[r²SCAN] orthorhombic Bi₂O₂IBr in Pmn2₁ (remark: doubtful): harmonic mean of the directional hole effective masses = 1.491 m₀